Computed values

According to r²SCAN, Ho2HgO4 (C2/m) has a bulk modulus B of 129 GPa. At the QSGW level, LiBiS2 (R-3m, #166) shows a calculated band-gap energy of 2.34 eV.